First-principles data

At the BEEF-vdW level, an Y_Pt center in In2Pt3 (P6_3/mmc) (1 in 24) shows an electronic density of states near the Fermi level (within about 0.4 eV) of 0.285 states/eV per atom.

At the DFT-PBEsol level, NbO6Ta2 (P4_2/mnm) shows an electronic density of states near the Fermi level (within about 0.4 eV) of 0.306 states/eV per atom, a Voigt–Reuss–Hill shear modulus of 108.9 GPa, an E_VRH of 286.2 GPa, a C11 of 342.9 GPa, a C12 of 259.6 GPa and a C13 of 167.2 GPa.

According to hybrid DFT (HSE06), Mo5V3 (P4/mmm) has an electronic density of states near the Fermi level (within about 0.4 eV) of 0.476 states/eV per atom.

According to SOGGA, a Sn_Mg center in Cu2MgSc (Fm-3m) (1 in 8) has an electronic density of states near the Fermi level (within about 0.4 eV) of 0.566 states/eV per atom.

At the hybrid DFT (HSE06) level, C2SbSc3 (P6_3/mmc) (remark: doubtful: the average over energy may be far from the value at the Fermi level itself, and can even change the other way) shows an electronic density of states near the Fermi level (within about 0.4 eV) of 0.433 states/eV per atom.

At the hybrid DFT (HSE06) level, a neutral V_Rh center (site 2 of 5) in Rh5W (Amm2) (36-atom cell) shows an electronic density of states near the Fermi level (within about 0.4 eV) of 0.773 states/eV per atom.

At the DFT-PBEsol level, Ba2Hg (I4/mmm) shows an electronic density of states near the Fermi level (within about 0.4 eV) of 0.937 states/eV per atom.

According to DFT (r2SCAN), a Ge_Ta center in NTa2 (P-31m) (5.56% Ge) has an electronic density of states near the Fermi level (within about 0.4 eV) of 0.332 states/eV per atom.

According to DFT (r2SCAN), a neutral In vacancy in La3Pd2CuIn3 (P31m) (27-atom cell) has an electronic density of states near the Fermi level (within about 0.4 eV) of 0.573 states/eV per atom.

According to DFT-PBEsol, an Ag_In center in In2Zn (Fm-3m) (1 in 16) (remark: doubtful) has an electronic density of states near the Fermi level (within about 0.4 eV) of 0.372 states/eV per atom.

According to hybrid DFT (HSE06), a Ca_Y center in ThSi2-type Si2Y (I4_1/amd) (1 in 10) has an electronic density of states near the Fermi level (within about 0.4 eV) of 0.352 states/eV per atom.

At the hybrid DFT (HSE06) level, neutral potassium on the rubidium site in Rb2KPdF6 (I4/m, No. 87) (30-atom cell) shows an electronic density of states near the Fermi level (within about 0.4 eV) of 0.279 states/eV per atom.